First-principles data

Within LAK + Boltzmann transport, CsCl-type ScAl(110) under a thin melt-quenched Al2O3 layer (layer of 51 atoms per nm², mean of 2 samples, 128 Å² surface cell) (remark: the same calculation in r2SCAN missed its lab check on pure metals; a learned potential made the layer; the bare face reconstructs in this cell) is found to have a complement of the specularity parameter, 1 - p (0 for specular scattering) of 0.405, a surface-scattering contribution to the resistivity–thickness product per surface, thick-film limit, averaged over current directions of 15.56 μΩ cm nm, a dρ/d(1/t) per surface in the thick-film limit, J ∥ [001] of 15.56 μΩ cm nm and a dρ/d(1/t) per surface in the thick-film limit, J ∥ [1-10] of 15.57 μΩ cm nm.
Within r2SCAN + Boltzmann transport, MnP-type NiSi(010) with one surface Si vacancy per cell (114 Å² surface cell) (remark: this method missed its lab check on pure metals) is found to have a complement of the specularity parameter, 1 - p (0 for specular scattering) of 0.694, a surface-scattering contribution to the resistivity–thickness product per surface, thick-film limit, averaged over current directions of 15.05 μΩ cm nm, a dρ/d(1/t) per surface in the thick-film limit, J ∥ [100] of 12.75 μΩ cm nm, a dρ/d(1/t) per surface in the thick-film limit, J ∥ [001] of 17.36 μΩ cm nm, a diffuse-scattering cross-section of a single defect of 34.3 Å² and a surface-defect resistivity increase times thickness, referred to the clean surface, per 1 nm⁻² of defects of 7.44 μΩ cm nm.
Within r2SCAN + Boltzmann transport, bcc W(110) with one adsorbed W atom per cell (surface unit cell of area 114 Å²) (remark: this method missed its lab check) is found to have a complement of the specularity parameter, 1 - p (0 for specular scattering) of 0.363, a surface-scattering contribution to the resistivity–thickness product per surface, thick-film limit, averaged over current directions of 5.27 μΩ cm nm, a dρ/d(1/t) per surface in the thick-film limit, J ∥ [001] of 6.65 μΩ cm nm, a dρ/d(1/t) per surface in the thick-film limit, J ∥ [1-10] of 3.90 μΩ cm nm, a diffuse-scattering cross-section of a single defect of 36.6 Å² and a surface-defect resistivity increase times thickness, referred to the clean surface, per 1 nm⁻² of defects of 5.32 μΩ cm nm.
fcc Rh(111) roughened by a half-monolayer strip of its own atoms between two straight steps (step-step distance approx. 14.0 Å, in-plane cell area 75 Å²) was studied in r2SCAN + Boltzmann transport (remark: this method missed its lab check), where its complement of the specularity parameter, 1 - p (0 for specular scattering) equals 0.820, its surface-scattering contribution to the resistivity–thickness product per surface, thick-film limit, averaged over current directions equals 4.25 μΩ cm nm, its thick-film resistivity increase times thickness per surface for current along [10-1], parallel to the steps equals 3.75 μΩ cm nm and its Δρ_⊥·t per surface in the large-thickness limit (current across the steps, along [1-21]) equals 4.75 μΩ cm nm.